The H interstitial complexed with Mg substituting for Si in α-quartz SiO₂ (charge 0, spin 1/2, about C1 symmetry, nucleus: O with 1 Si at 1.61 Å and 1 Mg at 1.89 Å, with the most spin) was studied in DFT-HSE06, where its atomic p spin population ρ_p (PAW sphere) equals 0.401 electrons.

Within r2SCAN+rVV10, Gd- and F-doped o-HfO₂ (Pca2₁), Gd on 6.25% of cation sites and F on 3.12% of anion sites (unstressed, disorder represented by a single Hf₃₀Gd₂O₆₂F₂ quasirandom cell) (remark: not checked against measurements) is found to have an a lattice parameter of 5.255 Å, a b of 5.046 Å and a lattice constant c of 5.075 Å.

An O atom (bonded to 3 In and 1 Ga; 2.48 Å from the defect) at interstitial H (charge -1; as H on metal; nearest metals Ga at 1.8 Å, In at 1.8 Å, Zn at 2.9 Å, In at 3.0 Å and In at 3.3 Å) in amorphous 3:1:2 indium-gallium-zinc oxide was studied in DFT-r2SCAN (remark: such values missed their lab check; a learned potential made the glass; usually not the lowest form at this charge), where its oxygen-17 quadrupolar coupling C_Q equals -2.34 MHz and its η (EFG) equals 0.35.

An O atom (bonded to 2 In and 1 Ga; to 3 In and 1 Ga without the defect; 3.78 Å from the defect) at interstitial H (charge -1; as a hydroxyl; nearest metals Ga at 2.4 Å, In at 2.6 Å, In at 2.7 Å, Ga at 2.8 Å and Ga at 2.9 Å) in amorphous In-Ga-O with In:Ga = 1:1 was studied in LAK on r2SCAN geometries (remark: such values missed their lab check; a learned potential made the glass; the structure isn't a minimum in HSE06; metals trap two of the electrons, and in HSE06 such forms are almost never as stable as charge +1; includes a lasting rearrangement of the glass; the sign means little, as η is near 1), where its oxygen-17 quadrupolar coupling C_Q equals -2.68 MHz.

Within r2SCAN on r2SCAN+rVV10 geometries, a C atom (bonded to 3 H and N; one of 8 alike) of intact adsorbed Sn(NMe2)4 on Mo(110)-(2×1) with 0.5 ML of O in threefold hollow sites (θ = 0.89 nm⁻²) (remark: the hole is probably overscreened in this small cell; a charge-transfer final state, so the main line may lie higher) is found to have a Bader atomic charge q(C) in the core-hole final state, hole charge counted of -0.76 e and a Bader electrons gained by the adsorbate upon core-hole creation (overestimates the charge transfer) of 0.47.

The band of the antisymmetric C-H stretch of CH3 bonded to Si (the lower in wavenumber of 2 such; 2 modes per cell) at the reacting site after the step SiMe3(NMe2) → SiMe3* + NMe2* on bare AlN(10-10) (0.9 nm² surface cell) was studied in rev-vdW-DF2 (remark: not checked against measurements; the product may have lower forms), where its infrared intensity I_⊥ (per cell, field perpendicular to the surface plane) equals 2.3 km/mol.

Within DLPNO-CCSD(T)/CBS//B3LYP-D4 plus ωB97M-V/SMD solvation with no outer waters, the half-cell reaction [TeO(OH)₅]⁻ + 2 H⁺ + 2 e⁻ ⇌ [TeO₂(OH)]⁻ + 3 H₂O (aqueous) (remark: the same calculation in ωB97M-V/SMD missed its lab check; the method's mean absolute error on like measurements is 0.29 V) is found to have an E° vs SHE of 1.12 V.

Sn substituting for Ga in alpha-Ga₂O₃ (q = +1) was studied in DFT-r2SCAN, where its distance of the tin atom from its nominal lattice position equals 0.01 Å.

the elementary step BH₂F* + * → BH₂* + F* on W(110) was studied in harmonic transition-state theory on optB88-vdW//rev-vdW-DF2 (remark: the same calculation in rev-vdW-DF2 missed its lab check on barriers), where its log10 of the rate constant of the forward reaction in s⁻¹ at 200 °C equals 7.6, its log10 of the rate constant of the forward reaction in s⁻¹ at 300 °C equals 8.5, its log10 of the rate constant of the forward reaction in s⁻¹ at 400 °C equals 9.1, its log10 of the backward rate constant in site⁻¹ s⁻¹ at 300 °C and unit coverages equals 5.8 and its log10 of the probability of reaction per surface impingement from the gas at 300 °C equals 0.0.

aniline adsorbed on Si(100)-(2×1), with one NH2 and one H on each dimer, and every NH2 on the same side of the row (not dissociated, surface concentration 0.85E14 cm-2) was studied in HSE06-D3//r2SCAN+rVV10 (remark: not checked against measurements), where its adsorption energy E_ads (negative = exothermic) equals -0.73 eV.

Within DLPNO-CCSD(T)/CBS//B3LYP-D4 plus ωB97M-V/SMD solvation, the aqueous reaction CH3COOH + Ga(OH)2(PH2)(H2O) → Ga(OH)2(OC(O)(CH3))(H2O) + PH3 (undissociated species, c = 1 mol/L, pure H2O as implicit solvent only) (remark: checked against only a few measurements) is found to have a ΔG at 25 °C of -29.0 kJ/mol.

an O vacancy near the interface of Hf0.5Zr0.5O2/SiO2 on Si(001) (0.8 Å into the amorphous SiO2 from interface 3, the second interface of SiO2 with Hf0.5Zr0.5O2, at a site bonded to 1 Hf + 1 Si + 1 Zr) was studied in DFT-HSE06 (remark: one site in one model; one charge is only metastable; the defect moves or rebonds away from this site; not converged with the cell's size; this method missed its lab check), where its Fermi energy relative to the Si VBM at which charge states +1 and 0 are equally stable equals -0.71 eV, its E_c − E(+1/0), Si equals 1.84 eV, its (+1/0) charge transition level above the VBM of amorphous Hf₀.₅Zr₀.₅O₂ equals 2.58 eV, its CTL (+1/0) depth below the a-Hf₀.₅Zr₀.₅O₂ CBM equals 2.73 eV, its (+1/0) charge transition level above the VBM of amorphous SiO₂ equals 3.14 eV and its CTL (+1/0) depth below the a-SiO₂ CBM equals 4.33 eV.

the reaction Al(EtCp)(CH3)2* → Al(CH3)2* + (EtCp)* on Al-terminated RuAl(100) was studied in harmonic transition-state theory on RPBE//rev-vdW-DF2, where its log10 of the rate constant of the forward reaction in s⁻¹ at 200 °C equals 7.5, its log10 of the rate constant of the forward reaction in s⁻¹ at 300 °C equals 8.3, its log10 of the rate constant of the forward reaction in s⁻¹ at 400 °C equals 8.9, its log10 of the backward rate constant in site⁻¹ s⁻¹ at 300 °C and unit coverages equals 6.7 and its log10 of the probability of reaction per surface impingement from the gas at 300 °C equals -9.6.

Within optB88-vdW//r2SCAN+rVV10, the reaction SiMe3(NMe2) → SiMe3* + NMe2* (SiMe3(NMe2) = (dimethylamino)trimethylsilane) on bare (111) face of copper (surface cell area 0.88 nm²) (remark: r2SCAN+rVV10 missed its lab check on barriers) is found to have an E_a from the adsorbed state of 1.89 eV and a transition-state level, with the zero of energy at the separated reactants of 1.08 eV.

Within r2SCAN-D4/SMD//B3LYP-D4, the aqueous cleavage of the Al-O bond of Al(OH)2(H2O)-OSi(OH)3 (a cluster model of a silicate of Al) by H3PO4 (3 further explicit waters, etchant at 1 mol/L, a path on which the metal first binds the new group) (remark: this method missed its lab check; includes the metal's uptake of water; the metal may hold too few waters; forms with a further bridge, which can be much lower, were left out) is found to have a third-intermediate free energy relative to infinitely separated reactants (non-water ligand added to the metal, bond still intact, T = 25 °C) of -27.0 kJ/mol, a TS4 Gibbs energy ΔG referenced to the separate reactants at 25 °C (Al–O bond rupture) of -16.2 kJ/mol and a product-complex free energy at 25 °C, referenced to the free reactants of -38.6 kJ/mol.

the prereaction complex for gas-phase formation of Hf(NH₂NH)I₃ and HI from HfI₄ and N₂H₄ by protonolysis (spin-zero state) was studied in ωB97X-D3(BJ), where its entropy difference ΔS vs. free reactants (298 K, 1 bar) equals -164.9 J/(mol K) and its total Hirshfeld charge of the reactant 1 fragment equals -0.39 e.

An O atom (bonded to 3 Ga and 1 Zn; to 2 Ga and 1 Zn without the defect; 3.76 Å from the defect) at interstitial H (charge -1; as a hydroxyl; nearest metals Ga at 2.4 Å, Zn at 2.6 Å, In at 3.0 Å, Ga at 3.1 Å and Zn at 3.3 Å) in amorphous 1:3:2 indium-gallium-zinc oxide was studied in HSE06 on r2SCAN geometries (remark: such values missed their lab check; a learned potential made the glass; metals trap two of the electrons, and in HSE06 such forms are almost never as stable as charge +1; includes a lasting rearrangement of the glass), where its oxygen-17 quadrupolar coupling C_Q equals 3.17 MHz.

Within r2SCAN+rVV10//rev-vdW-DF2, N(CH3)3 adsorbed on Pt(111) (remark: the same calculation in rev-vdW-DF2 missed its lab check) is found to have an E_ads (negative if bound) of -1.71 eV and an E_form (ref. CH₄(g), NH₃(g), H₂(g)) of 1.25 eV.

Within RPBE//rev-vdW-DF2, the reaction SiH4* + Cl* → SiH3* + HCl* on Si-terminated C54-TiSi2(111) precovered with 10.3 Cl per nm² (supercell area of 1.36 nm²) (remark: the surface itself rearranges; the layer rearranges into a lower form than its reference; an adsorbed state may be short-lived; the layer has a lower arrangement that the search missed; the layer rearranges into a higher form than its reference, and a lower one may exist; may include a further rebuilding of the surface; a lower path may have been missed; only an estimate, as no saddle converged) is found to have an E_a of the reverse step, with the products adsorbed apart as the reference of 1.73 eV.

fcc iridium (110) surface beneath a thin melt-quenched layer of SiO₂ (areal atomic density of layer 38 nm⁻², 2 samples averaged, 125 Å² periodic surface cell) was studied in DFT-r2SCAN (remark: not checked against measurements; a learned potential made the layer), where its k∥-conserving fraction of electron reflection equals 0.43 and its share of reflected electrons that change band equals 0.42.

Within DFT (LDA), perovskite-phase CaTiO₃ with 1 aluminum and 1 tantalum co-substituted for titanium in every 8 formula units (lowest arrangement found, stress-free, space group P-1, pseudocubic axes a ≤ b ≤ c, single domain at 0 K and fixed strain) (remark: the same calculation in r2SCAN+rVV10 missed its lab check; functionals disagree over twofold along one direction; r2SCAN+rVV10 overestimates undoped CaTiO3's permittivity) is found to have an average total (electronic + ionic) dielectric constant of 110, an a-axis static dielectric constant of 99.5, a b-axis static dielectric constant of 114 and a zero-frequency relative permittivity for E ∥ c of 116.

The reaction Ta(NtBu)(NMe2)3 → Ta(NtBu)(NMe2)2* + NMe2* (Ta(NtBu)(NMe2)3 = (tert-butylimido)tris(dimethylamido)tantalum) at a full inhibitor layer of aniline (bound by aniline → C6H6N* + ½ H2; 1.9 per nm²), less one molecule per cell, on bare (0001) face of ruthenium (1.57 nm² supercell, gas pressure 10 Pa) was studied in transition-state theory on rev-vdW-DF2//r2SCAN+rVV10 (remark: not checked against measurements; the product can fall back, so it assumes a further step that takes 1 s; with estimated vibrations), where its log10(r_net / s⁻¹) per site at 150 °C, competing reactions neglected equals -8.0, its log10(r_net / s⁻¹) per site at 250 °C, competing reactions neglected equals -6.3 and its log10(r_net / s⁻¹) per site at 350 °C, competing reactions neglected equals -5.9.

Within HSE06+rVV10 on r2SCAN+rVV10 geometries, one Cs atom on free-standing monolayer 1H-WS2 with one S vacancy in the upper face (remark: not checked against measurements) is found to have an E_a for penetration of the sheet from above, from the landing site of 12.93 eV and a crossing barrier from the lower face to the upper face, with the landed adatom as initial state of 12.50 eV.

Ti-doped SnO₂ (P42/mnm, 6.25% of Sn sites substituted, 1.7×10²¹ cm⁻³) (periodically doped with neutral impurities, r2SCAN cell parameters from before doping, excluding SOC) was studied in LAK on r2SCAN geometries (remark: not checked against measurements), where its number of free charge carriers in the host bands per impurity atom equals 0.00.

Within CCSD(T)//PBE0-D3(BJ), the gas-phase reaction SnI4 + H2O → SnI3(OH) + HI (remark: not checked against measurements) is found to have a 298 K reaction enthalpy of 84.5 kJ/mol.

An O atom (bonded to 2 In and 1 Ga at 1.81 to 2.12 Å) in amorphous In-Ga oxide (In:Ga = 2:1) (defect-free, quenched sample 1) was studied in r2SCAN with semicore states (remark: such values missed their lab check; a learned potential made the glass), where its oxygen-17 quadrupolar coupling C_Q equals 5.39 MHz.

The reaction Si-O + H2 → Si-H + H-O of one molecule with one Si-O bond in BPSG with an atomic ratio B:P:Si = 3:2:14 (modeled as Si₂₈B₆P₄O₇₅) (activated complex for one scissile bond (1.61 Å, chosen for a low TS), attacked Si center bound to 4 O, leaving-group O to 2 Si at 149° to the scissile bond) was studied in r2SCAN+rVV10 (remark: the glass is a bond-switching model; other bonds change too), where its imaginary vibrational frequency with the remaining glass atoms frozen equals 410 cm⁻¹, its leaving-group distance d(Si–O_lg) at the attacked Si equals 1.71 Å, its distance between the attacked Si and the attacking H of the molecule equals 1.55 Å, its distance between the molecule's attacking and transferred hydrogen atoms equals 1.58 Å and its distance between the leaving O and the transferred H equals 1.93 Å.

Within ωB97M-V//ωB97X-D3(BJ), an intermediate of the gas-phase ligand exchange TiI4 + AlH3 → TiHI3 + AlH2I (singlet, with both the old and the new bonds) (remark: not checked against measurements) is found to have an enthalpy relative to the separated reactants at 298 K of -97.7 kJ/mol.

Within DFT-r2SCAN, an O atom (neighbours Ga at 1.83 Å (which has 3 O), Ga at 1.84 Å (4 O), In at 2.16 Å (5 O); 3.55 Å from the defect) at an O vacancy holding one H (charge 0; as H on metal; the missing O was bonded to 3 Ga; nearest metals Ga at 1.8 Å, Ga at 2.0 Å, Ga at 2.7 Å, Ga at 3.1 Å and Ga at 3.4 Å) in amorphous In-Ga-O with In:Ga = 1:5 (remark: not checked against measurements; a learned potential made the glass; this form is never the stable one in HSE06) is found to have a ¹⁷O a_iso of -87.0 MHz, a principal value of A(¹⁷O) with the smallest magnitude of -74.0 MHz, a principal ¹⁷O HFCC (middle in magnitude) of -75.0 MHz and a largest-magnitude principal value of the ¹⁷O hyperfine tensor of -111 MHz.

Within HSE06 on r2SCAN+rVV10 geometries, the polar Pca2₁ phase of HfO₂ with 6.25 cat.% Sc and compensating vacancies on 1.56% of O sites ((001) thin film, -3% epitaxial strain, one Hf₃₀Sc₂O₆₃ SQS supercell, lowest unconstrained path found for ferroelectric switching of 32 f.u.) is found to have a calculated band gap E_g (at the transition state) of 5.15 eV.

perovskite (SrTiO₃)_4 containing 1 substitutional Hf at Ti positions (fully relaxed, space group P1) was studied in r2SCAN+rVV10 (remark: not checked against measurements; its symmetry isn't settled), where its effective number of neighbours coordinating hafnium equals 6, its maximum Hf displacement from the ideal position equals 0.02 Å, its avg. bond distance for Ti equals 1.950 Å, its shortest Ti bond length equals 1.858 Å, its effective number of neighbours coordinating titanium equals 5.8 and its maximum Ti displacement from the ideal position equals 0.12 Å.

the gas-phase dissociative electron attachment e⁻ + BH2(tBu) → BH(tBu)⁻ + H was studied in B2GP-PLYP-D3(BJ)//ωB97X-D3(BJ) (remark: not checked against measurements; a ground state's spin is unsure), where its minimum energy thermochemically required for the reaction at 0 K equals 4.27 eV.